DFT results

crystal  system  experimental value  theory  calculated widest DOS gap near the Fermi level E$_F$ [eV]  calculated E$_{gap}$ (HOMO-LUMO) [eV]
zinc selenide  substitutional Mn impurity at the Zn site ($\mathrm{Mn_{Zn}}$), 1 in 16  undoped ZnSe (F-43m): band gap 2.69 eV  evGW@r2SCAN  2.500  2.500